DFT results

CoNi2Cu2 [R3m] by EAM (force field) => shear modulus (Hill average) 72.09 GPa, Young's modulus (Hill average) 186.3 GPa, elastic constant C11 272.4 GPa, elastic constant C12 102.4 GPa, elastic constant C13 77.45 GPa, elastic constant C33 285.6 GPa